Calculated properties

compound	space group	method	result
perovskite-type CeRh₃B	-	r2SCAN meta-GGA	reflectance (450 nm) 60 %; reflectance (550 nm) 52 %; reflectance (633 nm) 56 %; reflectance (650 nm) 55 %
K₂LiOCl	P4/mmm	r2SCAN meta-GGA	distance to the next valence band 0.00 eV